Simulation summary

Calculations on a surface Hf atom (bonded to 6 O, and to Cl of the adsorbate; 2.0 Å below the adsorbate-free surface's top heavy atom) beside intact adsorbed HfCl4 on hydroxyl-terminated monoclinic HfO2 (-111) (terminal OH: 2.3 nm⁻², bridging OH: 2.3 nm⁻², H2O: 2.3 nm⁻²) (0.76 nm⁻² coverage) with HSE06 ΔSCF on r²SCAN+rVV10 geometries (remark: its lab check passed, but had no case like this; its calibration, in a metal, may not carry over; a bond of the surface opens; less sure for a transition metal in a compound) yield a Hf 4f7/2 BE (vs. E_vac of the adsorbate-free surface, one-point calibration to experiment) of 21.21 eV.